Simulation summary

Calculations on ZnSO4 [Cmcm] with DFT-HSE06 yield a theoretical smallest direct band-gap energy E_g,dir of 6.30 eV. With DFT-r2SCAN, we obtain for Mg3Au(10-12) [P63/mmc] an electron work function of 3.75 eV. Calculations on CuZn2AlTe4 [Pnma] with r2SCAN+rVV10 yield a volumetric mass density of 5.44 g cm⁻³, an E_hull (compound itself excluded from the hull) of 41 meV/atom and a crystal binding energy relative to isolated atoms of 3.08 eV/atom. With r2SCAN+D4, we obtain for GeS [P21/c] a ΔE_f of -0.27 eV/atom. Measurements on GeS (orthorhombic, Pnma) find a formation enthalpy of -69 kJ/mol. With r2SCAN+rVV10, we obtain for Pb2HfO6(100) [Pbcn] an E_vac − E_VBM (semilocal DFT) of 8.38 eV and an electron affinity E_ea calculated with a semilocal XC functional of 6.98 eV. Calculations on substitutional beryllium on the boron site in BPS4 [I-4] with the study of a defect in DD-RSH-CAM (on r2SCAN+rVV10's structures) yield a DD-RSH-CAM acceptor transition level of the defect relative to the valence band maximum of 0.46 eV and a min(E_T − E_V, E_C − E_T) for the deepest defect level in DD-RSH-CAM of 0.46 eV. Calculations on K5AlO4 [I222] with r2SCAN+U, at the ground state's structure yield an estimated depth of the Eu²⁺ 5d level below the conduction band minimum of 0.30 eV. Calculations on Ba3MgS3Cl2 [P63/mcm] with r2SCAN+rVV10 yield a volumetric mass density of 4.37 g cm⁻³, an E_hull (compound itself excluded from the hull) of 30 meV/atom and a crystal binding energy relative to isolated atoms of 4.71 eV/atom. With DFT-r2SCAN, we obtain for CaRh2B2 [Fddd] a volumetric mass density of 6.19 g cm⁻³, an E_hull (compound itself excluded from the hull) of -39 meV/atom, a crystal binding energy relative to isolated atoms of 5.75 eV/atom and an electronic DOS g(E_F) of 0.16 per eV per atom. With r2SCAN+rVV10, we obtain for MoSi2N4 [P63/mmc] a ΔE_f of -1.16 eV/atom. With DFT-r2SCAN, we obtain for LiBeAlO3 [P63mc] a theoretical band gap of 7.86 eV. With learned potential, on a structure that it relaxed and DFT didn't, we obtain for ReGa3(010) [Cmcm] a ΔE_ads of H* (MLFF energy, MLFF-optimised geometry) of -0.53 eV, a ΔE_ads of O* (MLFF energy, MLFF-optimised geometry) of 0.34 eV and an E_ads(H) − E_ads(O) (MLIP relaxation and energies) of -0.88 eV. With DFT-PBE, we obtain for RbRu2P2 [I4/mmm] a ΔE_f of -0.63 eV/atom. With DFT-r2SCAN, we obtain for interstitial H in UIr2Si2 [I4/mmm] a H binding energy (one added atom) of -0.77 eV, an excess volume of the cell with one added H atom over the pristine cell of 2.1 Å³ and a change in total cell magnetisation on addition of one hydrogen atom of 0.09 μ_B. With NEVPT2, we obtain for Cs2Mg2(SO4)3 [P3] a Ni²⁺ ³A_2 → ³T_2 transition energy of 0.69 eV, a position of the ³A_2(³F) → ³T_1(³F) band of Ni²⁺ of 1.19 eV and a Ni²⁺ ³T_1(P) band position of 2.93 eV. With DFT-r2SCAN, we obtain for Dy6Cu16Al7 [Fm-3m] a ΔE_f of -0.41 eV/atom.